Simulation summary

Formula  Symmetry  System  Method  Remark  Result  experiment
CrW2S6O3  Cmmm  -  GGA-PBE  -  N(E) within ~0.4 eV of EF 0.422 states/eV per atom; electron spin polarization in an energy window around EF 34.58 %; maximum site-projected spin moment 3.063 μB  -
NiCoMo2Si8  P2/m  pressure: 4 GPa  LDA  -  N(E) within ~0.4 eV of EF 0.334 states/eV per atom  -
PbSnGeSi  Pmm2  (001) plane strained biaxially by -1.5%  SCAN  -  N(E) within ~0.4 eV of EF 0.080 states/eV per atom  -
CuInO  Cmme  -  PW91  doubtful: the average over energy may be far from the value at the Fermi level itself, and can even change the other way  N(E) within ~0.4 eV of EF 0.158 states/eV per atom  -
Sn2Nb  Fddd  uniaxial strain ∥ [001]: -1.2%  LDA  -  N(E) within ~0.4 eV of EF 0.522 states/eV per atom  -
Pd3Ga7  Im-3m  -  vdW-DF-C09  -  N(E) within ~0.4 eV of EF 0.237 states/eV per atom  -
Mo2ZrN3  P6322  (11-20) plane strained biaxially by -2.4%  r²SCAN  -  N(E) within ~0.4 eV of EF 0.388 states/eV per atom  -
WTaCN  P3m1  -  TPSS  -  N(E) within ~0.4 eV of EF 0.282 states/eV per atom  -
Zr2Ba3S4Te3  I4mm  pressure: 6 GPa  LAK  -  N(E) within ~0.4 eV of EF 0.125 states/eV per atom  -
MnZn3  P4/mmm  -  WC  -  N(E) within ~0.4 eV of EF 0.436 states/eV per atom; maximum site-projected spin moment 2.862 μB  MnZn3 (α): ordered moment = 2.5 μB (for Mn, neutron diffraction)
Ta7ZrSi8  Pmmm  -  GGA-PBE  -  N(E) within ~0.4 eV of EF 0.428 states/eV per atom  -
MoW2NbSi8  Cmmm  (100) plane strained biaxially by -3%  r²SCAN  doubtful: the average over energy may be far from the value at the Fermi level itself, and can even change the other way  N(E) within ~0.4 eV of EF 0.206 states/eV per atom  -
NaFeO2  R-3m  no spin  LDA  doubtful  N(E) within ~0.4 eV of EF 0.979 states/eV per atom  -
MgNi3O4  Pm-3n  -  GGA-PBE  -  N(E) within ~0.4 eV of EF 0.334 states/eV per atom; G_Hill 72.32 GPa; polycrystalline Young's modulus (Hill) 192.9 GPa; elastic stiffness coefficient c11 358.1 GPa; elastic stiffness coefficient c12 111.5 GPa; elastic stiffness coefficient c44 49.83 GPa  -
Ni2GeSi  Cm  -  r²SCAN  -  N(E) within ~0.4 eV of EF 0.263 states/eV per atom  -
AlNbTi2C2  P3m1  -  GGA-PBEsol  -  N(E) within ~0.4 eV of EF 0.335 states/eV per atom  -